- Cu3Mg2O6 [C2/m, no. 12]: r2SCAN largest atomic magnetic moment 0.63 μ_B, magnetic polarization J 0.00 T, FM stabilisation energy against the most favourable competing order -19.7 meV per magnetic atom
- MnFe2Cl7 [P-1, no. 2]: r²SCAN+rVV10 largest atomic magnetic moment 4.29 μ_B, magnetic polarization J 0.22 T, FM stabilisation energy against the most favourable competing order -89 meV per magnetic atom